Within DFT-HSE06, a missing As atom with added H near the Al$_{2}$O$_{3}$-on-As-terminated-In$_{0.5}$Ga$_{0.5}$As(001) interface (in the In$_{0.5}$Ga$_{0.5}$As, 1.1 Å away from interface 1 with Al$_{2}$O$_{3}$, top (001) face, arsenic termination) (remark: one site in one model; one charge is only metastable; the passivant doesn't stay bonded at the defect; its depth differs with its charge; this method missed its lab check) is found to have a transition level above valence band of In0.5Ga0.5As (+4/+2) of -0.64 eV.